We ran DFT-HSE06 on BiMgKI₆ (space group P312) ((0001) biaxial strain, ε = +1%) and found that its atomic volume is 45.6 Å³/atom.